Calculated properties

| Crystal | Space group | Method | Result |
|---|---|---|---|
| Ca5Te3O14 | Cmce, orthorhombic | DFT (r2SCAN) | mean Bader basin volume (Ca) 11.9 Å³; mean Bader basin volume (Te) 8.6 Å³; mean Bader basin volume (O) 14.2 Å³ |
| intermetallic Sc4ZrNi2Bi | I4/mcm, tetragonal | DFT (r2SCAN) | mean Bader basin volume (Sc) 14.2 Å³; mean Bader basin volume (Zr) 17.9 Å³; mean Bader basin volume (Ni) 24.4 Å³; mean Bader basin volume (Bi) 40.7 Å³ |
| rubidium manganese indium bromide Rb2MnInBr6 | Fm-3m, cubic | r²SCAN+U+rVV10 | mean Bader basin volume (Rb) 31.6 Å³; mean Bader basin volume (Mn) 12.0 Å³; mean Bader basin volume (In) 19.3 Å³; mean Bader basin volume (Br) 38.9 Å³ |
| potassium sodium thallium bromide K2NaTlBr6 | P2_1/c, monoclinic | r²SCAN+rVV10 | mean Bader basin volume (K) 21.7 Å³; mean Bader basin volume (Na) 9.4 Å³; mean Bader basin volume (Tl) 19.3 Å³; mean Bader basin volume (Br) 40.4 Å³ |
| intermetallic LaCoZn2 | Cmcm, orthorhombic | DFT (r2SCAN) | mean Bader basin volume (La) 22.4 Å³; mean Bader basin volume (Co) 15.8 Å³; mean Bader basin volume (Zn) 18.0 Å³ |
| intermetallic Mg6Pt2Au | Immm, orthorhombic | DFT (r2SCAN) | mean Bader basin volume (Mg) 7.2 Å³; mean Bader basin volume (Pt) 48.2 Å³; mean Bader basin volume (Au) 46.5 Å³ |
| LiLa2NbO6 | P21/c | DFT (r2SCAN) | mean Bader basin volume (Li) 3.1 Å³; mean Bader basin volume (La) 17.9 Å³; mean Bader basin volume (Nb) 8.6 Å³; mean Bader basin volume (O) 13.6 Å³ |
| Sr2USe4 | Pbam | r²SCAN+rVV10 | mean Bader basin volume (Sr) 19.8 Å³; mean Bader basin volume (U) 21.1 Å³; mean Bader basin volume (Se) 37.2 Å³ |
| FeCo | Fd-3m | DFT (r2SCAN) | mean Bader basin volume (Fe) 11.1 Å³; mean Bader basin volume (Co) 11.6 Å³ |
| intermetallic MnAu12Zn3 | P-6m2, hexagonal | DFT (r2SCAN) | mean Bader basin volume (Mn) 11.1 Å³; mean Bader basin volume (Au) 18.5 Å³; mean Bader basin volume (Zn) 11.5 Å³ |
| Ni2RuRh | Cm | DFT (r2SCAN) | mean Bader basin volume (Ni) 10.4 Å³; mean Bader basin volume (Ru) 13.7 Å³; mean Bader basin volume (Rh) 13.9 Å³ |
| Y6Ag2N | P21/c | DFT (r2SCAN) | mean Bader basin volume (Y) 19.8 Å³; mean Bader basin volume (Ag) 41.7 Å³; mean Bader basin volume (N) 16.4 Å³ |
| half-Heusler ScPtBi | - | DFT (r2SCAN) | mean Bader basin volume (Sc) 11.8 Å³; mean Bader basin volume (Pt) 27.8 Å³; mean Bader basin volume (Bi) 28.6 Å³ |
| intermetallic Zr6VRu5 | Immm, orthorhombic | DFT (r2SCAN) | mean Bader basin volume (Zr) 13.6 Å³; mean Bader basin volume (V) 15.4 Å³; mean Bader basin volume (Ru) 22.8 Å³ |
| barium gold iodide Ba3AuI2 | C2/m, monoclinic | r²SCAN+rVV10 | mean Bader basin volume (Ba) 31.8 Å³; mean Bader basin volume (Au) 50.0 Å³; mean Bader basin volume (I) 53.5 Å³ |
| NiRuTeO6 | P-31c, trigonal | r²SCAN+U | mean Bader basin volume (Ni) 9.4 Å³; mean Bader basin volume (Ru) 10.5 Å³; mean Bader basin volume (Te) 9.0 Å³; mean Bader basin volume (O) 11.7 Å³ |